At the Boltzmann equation in r2SCAN level, MgScCrS₄ (Imma) (remark: without scattering by spins) shows a ratio of the best direction's lattice thermal conductivity to the worst's at 300 K by the Boltzmann equation in r2SCAN of 1.07, a lattice thermal conductivity in its worst direction at 300 K by the Boltzmann equation in r2SCAN of 13.09 W/(m K) and a mean lattice thermal conductivity in r2SCAN at 300 K of 13.4 W/(m K).

At the r²SCAN level, YInN₂ (R3̄m) shows a density of 7.08 g/cm³, an energy above competing phases of 80 meV/atom and a cohesive energy of 4.97 eV/atom.

At the r²SCAN level, Y3Te2Se (P-3m1) shows a spin polarisation of the current, negative for the minority spin of 0.00 %, a lowest plasma frequency of any direction of 4.31 eV, a highest plasma frequency of any direction of 4.50 eV, a resistivity times mean free path of 15.6 10⁻¹⁶ Ω m², a resistivity times mean free path, along the best axis of 15.4 10⁻¹⁶ Ω m² and a resistivity times mean free path, along the worst axis of 16.0 10⁻¹⁶ Ω m².

At the r2SCAN+rVV10 level, the (111) surface of TlNbI3Br2Cl (P1) shows a surface energy of 0.1 J/m².